| compound | case | functional | remark | ²H quadrupole coupling C_Q (eQV_zz/h) [MHz] | ηQ |
|---|---|---|---|---|---|
| amorphous indium-gallium oxide (1:2 In:Ga) | H atom (neighbours Ga at 1.53 Å (which has 3 O); nearest O at 2.24 and 2.69 Å) at an O vacancy holding one H (charge -1; as H on metal; the missing O was bonded to 3 Ga; nearest metals Ga at 1.6 Å, In at 2.2 Å, Ga at 2.3 Å, Ga at 2.9 Å and Ga at 3.4 Å) | r²SCAN | such values missed their lab check, which had only other elements; a learned potential made the glass; metals trap two of the electrons, and in HSE06 such forms are almost never as stable as charge +1 | 0.083 | 0.06 |
| amorphous indium-gallium oxide (1:5 In:Ga) | H atom (of a hydroxyl; nearest O at 0.964 and 2.39 Å; its O has Ga at 1.97 Å (which has 5 O), Ga at 2.10 Å (5 O), Ga at 2.23 Å (5 O)) at interstitial H (charge -1; as a hydroxyl; nearest metals Ga at 2.6 Å, Ga at 2.6 Å, Ga at 2.7 Å, Ga at 2.8 Å and Ga at 3.0 Å) | HSE06 on r²SCAN geometries | such values missed their lab check, which had only other elements; a learned potential made the glass; metals trap two of the electrons, and in HSE06 such forms are almost never as stable as charge +1; includes a lasting rearrangement of the glass | 0.303 | 0.03 |
| amorphous indium-zinc oxide (1:2 In:Zn) | H atom (neighbours Zn at 1.68 Å (which has 3 O), In at 1.96 Å (4 O); nearest O at 2.87 and 2.93 Å) at an O vacancy holding one H (charge +1; as H on metal; the missing O was bonded to 2 In and 2 Zn; nearest metals Zn at 1.9 Å, In at 2.3 Å, Zn at 2.6 Å, In at 2.7 Å and Zn at 3.1 Å) | r²SCAN | such values missed their lab check, which had only other elements; a learned potential made the glass | 0.040 | 0.79 |
| amorphous indium-gallium oxide (2:1 In:Ga) | H atom (neighbours In at 1.96 Å (which has 6 O), In at 2.00 Å (5 O); nearest O at 2.65 and 2.67 Å) at interstitial H (charge -1; as H on metal; nearest metals In at 2.0 Å, In at 2.0 Å, Ga at 3.0 Å, Ga at 3.2 Å and In at 3.5 Å) | LAK on r²SCAN geometries | such values missed their lab check, which had only other elements; a learned potential made the glass; usually not the lowest form at this charge; includes a lasting rearrangement of the glass | 0.036 | 0.54 |
| amorphous Ga-Zn oxide (Ga:Zn = 1:5) | H atom (neighbours Zn at 1.67 Å (which has 3 O), Zn at 1.75 Å (3 O); nearest O at 2.67 and 2.69 Å) at an O vacancy holding one H (charge +1; as H on metal; the missing O was bonded to 5 Zn; nearest metals Zn at 2.1 Å, Zn at 2.1 Å, Zn at 2.4 Å, Zn at 2.4 Å and Zn at 2.8 Å) | r²SCAN | such values missed their lab check, which had only other elements; a learned potential made the glass | -0.036 | 0.79 |
| a-In–Ga–Zn–O with cation ratio In:Ga:Zn = 1:3:2 | H atom (of a hydroxyl; nearest O at 0.986 and 1.76 Å; its O has In at 2.09 Å (which has 5 O), In at 2.16 Å (6 O)) at interstitial H (charge +1; as a hydroxyl; nearest metals Ga at 2.4 Å, In at 2.5 Å, In at 2.5 Å, Zn at 2.7 Å and Ga at 2.9 Å) | r²SCAN | such values missed their lab check, which had only other elements; a learned potential made the glass | 0.224 | 0.12 |
| amorphous indium-gallium oxide (1:1 In:Ga) | H atom (neighbours In at 1.85 Å (which has 5 O), In at 2.12 Å (5 O); nearest O at 2.53 and 2.74 Å; H at 2.28 Å) at an O vacancy holding two H (charge 0; as two H on metals; the missing O was bonded to 3 Ga; nearest metals Ga at 1.6 Å, Ga at 2.1 Å, Ga at 2.4 Å, In at 3.3 Å and Ga at 3.4 Å) | r²SCAN | such values missed their lab check, which had only other elements; a learned potential made the glass; includes a lasting rearrangement of the glass | 0.035 | 0.69 |
| a-In–Ga–Zn–O with cation ratio In:Ga:Zn = 1:3:6 | H atom (of a hydroxyl; nearest O at 0.967 and 2.54 Å; its O has Zn at 2.02 Å (which has 4 O), Ga at 2.10 Å (5 O), Zn at 2.28 Å (3 O)) at interstitial H (charge -1; as a hydroxyl; nearest metals Zn at 2.3 Å, Zn at 2.5 Å, Ga at 2.6 Å, Ga at 2.6 Å and Zn at 2.7 Å) | HSE06 on r²SCAN geometries | such values missed their lab check, which had only other elements; a learned potential made the glass; it may ionize in a larger cell; metals trap two of the electrons, and in HSE06 such forms are almost never as stable as charge +1 | 0.303 | 0.01 |
| Ga₂O₃ in the amorphous state | H atom (of a hydroxyl; nearest O at 0.992 and 1.70 Å; its O has Ga at 1.96 Å (which has 5 O), Ga at 2.05 Å (6 O), Ga at 2.14 Å (5 O)) at interstitial H (charge +1; as a hydroxyl; nearest metals Ga at 2.4 Å, Ga at 2.4 Å, Ga at 2.5 Å, Ga at 2.5 Å and Ga at 2.6 Å) | HSE06 on r²SCAN geometries | such values missed their lab check, which had only other elements; a learned potential made the glass | 0.208 | 0.03 |
| amorphous InGaZnO4 of low density (4.75 g/cm³) | H atom (neighbours In at 1.79 Å (which has 4 O), In at 2.07 Å (5 O); nearest O at 2.70 and 2.84 Å) at an O vacancy holding two H (charge 0; as two H on metals; the missing O was bonded to 2 In, 1 Ga and 1 Zn; nearest metals In at 2.0 Å, Ga at 2.3 Å, Zn at 2.6 Å, In at 2.6 Å and Zn at 3.5 Å) | HSE06 on r²SCAN geometries | such values missed their lab check, which had only other elements; a learned potential made the glass; includes a lasting rearrangement of the glass | 0.068 | 0.10 |
| amorphous Ga-Zn oxide (Ga:Zn = 1:2) | H atom (neighbours Zn at 1.70 Å (which has 3 O), Ga at 1.72 Å (4 O); nearest O at 2.50 and 2.55 Å) at interstitial H (charge -1; as H on metal; nearest metals Zn at 1.7 Å, Ga at 1.7 Å, Ga at 2.7 Å, Zn at 2.8 Å and Zn at 3.1 Å) | r²SCAN | such values missed their lab check, which had only other elements; a learned potential made the glass; usually not the lowest form at this charge | 0.065 | 0.24 |
| amorphous Ga-Zn oxide (Ga:Zn = 2:1) | H atom (of a hydroxyl; nearest O at 1.002 and 1.71 Å; its O has Ga at 1.89 Å (which has 4 O), Zn at 2.03 Å (4 O), Zn at 2.35 Å (3 O)) at interstitial H (charge -1; as a hydroxyl; nearest metals Ga at 2.5 Å, Zn at 2.5 Å, Zn at 2.5 Å, Zn at 2.6 Å and Ga at 2.7 Å) | HSE06 on r²SCAN geometries | such values missed their lab check, which had only other elements; a learned potential made the glass; metals trap two of the electrons; includes a lasting rearrangement of the glass | 0.190 | 0.05 |
| a-In–Ga–Zn–O with cation ratio In:Ga:Zn = 1:1:2 | H atom (of a hydroxyl; nearest O at 0.988 and 2.45 Å; its O has Zn at 1.98 Å (which has 4 O), In at 2.27 Å (5 O), In at 2.31 Å (5 O); H at 1.59 Å) at two interstitial H from a split H2 (charge 0; as one H on metal and a hydroxyl; the metals nearest to either H are Zn at 1.6 Å, Zn at 2.5 Å, In at 2.6 Å, In at 2.6 Å and In at 2.8 Å) | HSE06 on r²SCAN geometries | such values missed their lab check, which had only other elements; a learned potential made the glass | 0.228 | 0.02 |
| amorphous indium-zinc oxide (1:1 In:Zn) | H atom (neighbours Zn at 1.67 Å (which has 2 O), In at 1.91 Å (5 O); nearest O at 2.51 and 2.54 Å) at an O vacancy with one H 2.0 Å away (charge -1; as H on metal; the missing O was bonded to 3 In and 1 Zn; the metals nearest to the vacant site are Zn at 1.5 Å, In at 2.0 Å, In at 2.3 Å, In at 2.8 Å and In at 3.0 Å) | r²SCAN | such values missed their lab check, which had only other elements; a learned potential made the glass; it may ionize in a larger cell; metals trap two of the electrons, and in HSE06 such forms are almost never as stable as charge +1; the sign means little, as η is near 1 | 0.041 | 0.97 |
| amorphous gallium-zinc oxide (1:1 Ga:Zn) | H atom (neighbours Ga at 1.54 Å (which has 3 O); nearest O at 2.66 and 2.69 Å; H at 2.20 Å) at an O vacancy holding two H (charge 0; as two H on metals; the missing O was bonded to 2 Ga and 1 Zn; nearest metals Ga at 1.8 Å, Ga at 2.1 Å, Zn at 2.1 Å, Ga at 3.5 Å and Zn at 3.7 Å) | HSE06 on r²SCAN geometries | such values missed their lab check, which had only other elements; a learned potential made the glass | 0.079 | 0.06 |
| a-In–Ga–Zn–O with cation ratio In:Ga:Zn = 2:3:1 | H atom (neighbours Zn at 1.67 Å (which has 4 O), Ga at 2.04 Å (4 O), In at 2.17 Å (5 O), In at 2.32 Å (6 O); nearest O at 2.40 and 2.42 Å) at interstitial H (charge -1; as H on metal; nearest metals Zn at 1.7 Å, Ga at 2.0 Å, In at 2.2 Å, In at 2.3 Å and Zn at 2.9 Å) | r²SCAN | such values missed their lab check, which had only other elements; a learned potential made the glass; usually not the lowest form at this charge | 0.038 | 0.19 |